| Formula | Space group | Method | Density [g/cm³] | Energy above competing phases [meV/atom] | Cohesive energy [eV/atom] |
|---|---|---|---|---|---|
| SrSiOS$_2$ | P2$_1$2$_1$2$_1$ | r²SCAN | 3.10 | 52 | 5.17 |